Simulation summary

In experiments on unstrained YVO4 (tetragonal, I41/amd), the refractive index is 2.1 (single crystal, average index). Calculations on YVO4 (I41/amd) (+4.5% shear strain between [001] and [100]) with HSE06+BSE yield a binding energy of the lowest direct exciton of 1.051 eV, an energy of the lowest bright exciton of 4.057 eV and a refractive index at 589 nm with excitons of 2.102.
Experiment gives unstrained HfO2 (phase not stated) a refractive index of 2.08 (at 480 nm). With G0W0+BSE, we obtain for orthorhombic HfO2 (Pca21, orthorhombic) (ε_[001] = -1.5%, uniaxial) a binding energy of the lowest direct exciton of 0.550 eV and a refractive index at 589 nm with excitons of 2.239.
Calculations on tetragonal BaMoO4 (ε_biax = +0.75% in the (001) plane) with HSE06+BSE yield a binding energy of the lowest direct exciton of 2.033 eV, an energy of the lowest bright exciton of 3.849 eV and a refractive index at 589 nm with excitons of 1.947.
In experiments on Sr3Al2O6 (phase not stated), the refractive index is 1.728 (at 589 nm). With G0W0+BSE, we obtain for Sr3Al2O6 (I4/mmm) a binding energy of the lowest direct exciton of 0.876 eV and a refractive index at 589 nm with excitons of 1.874.
Calculations on K2NaBr3 (Immm) with HSE06+BSE yield a binding energy of the lowest direct exciton of 0.815 eV, an energy of the lowest bright exciton of 4.521 eV and a refractive index at 589 nm with excitons of 1.825.
Calculations on monoclinic CsKBe2Br6 (Cm, monoclinic) (ε_biax = +1.5% in the (100) plane, all other strains zero) with HSE06+BSE yield a binding energy of the lowest direct exciton of 0.723 eV, an energy of the lowest bright exciton of 4.974 eV and a refractive index at 589 nm with excitons of 1.845.
With HSE06+BSE, we obtain for tetragonal Na4OI2 (I4/mmm, tetragonal) a binding energy of the lowest direct exciton of 0.588 eV, an energy of the lowest bright exciton of 3.089 eV and a refractive index at 589 nm with excitons of 2.073.
With HSE06+BSE, we obtain for cubic Rb2LiScF6 (Fm-3m, cubic) (constrained to the Rb2LiGaF6 lattice) a binding energy of the lowest direct exciton of 3.036 eV, an energy of the lowest bright exciton of 6.755 eV and a refractive index at 589 nm with excitons of 1.582.